DFT results

formula	system	functional	remark	minimum Γ-point optical phonon wavenumber (32-atom cell, without LO/TO splitting) [cm^-1]	highest optical phonon frequency at q = 0 (32-atom cell, no non-analytical correction) [cm^-1]
rock-salt MgO with 2 Al on Mg sites and 2 N on O sites in a 16-formula-unit supercell	lowest arrangement found, stress-free, space group Fmmm	PBEsol	not checked against measurements	208	707